First-principles data

InF3 (Pm-3m, no. 221), -2.4% (001) biaxial strain
functional: PBEsol
mean electron mass: 0.42 m_e

AlBN2 (P-3m1), at 2 GPa
functional: PBE+D3(BJ)
mean electron mass: 0.68 m_e

In3AlGa2N6 (P31m, no. 157), +3% axial strain in the [0001] direction
functional: revPBE+D3(BJ)
mean electron mass: 0.08 m_e

HfSnPt2S8 (C2/m), on the lattice of TiSnPt2S8
functional: PBEsol
mean electron mass: 0.35 m_e

Sc2Ge2S5 (P-3m1, no. 164)
functional: optB88-vdW
remark: doubtful
mean electron mass: 1.50 m_e

ScNbP2I2 (Pm, no. 6)
functional: PBE+D3(BJ)
mean electron mass: 1.51 m_e

LaYAl2O6 (R32, no. 155)
functional: r2SCAN
mean electron mass: 1.17 m_e

ordered GeS0.25Se0.75 (Pm, no. 6), -2% (001) biaxial strain
functional: rev-vdW-DF2
mean electron mass: 0.21 m_e